| Crystal | System | Theory | Remark | Solution energy (taking up hexagonal La2O3 and H2O and giving off monoclinic ZrO2) [eV per La] |
|---|---|---|---|---|
| a free-standing (-111) film of 6 cation layers cut from monoclinic (P21/c) ZrO2 | with 2 H2O taken up on each face, doped with 1 La for Zr and 1 interstitial H per 44 Å² cell, dopants in the outermost cation layer | one-shot HSE06 on r2SCAN+rVV10 orbitals and geometries | not checked against measurements | -0.679 |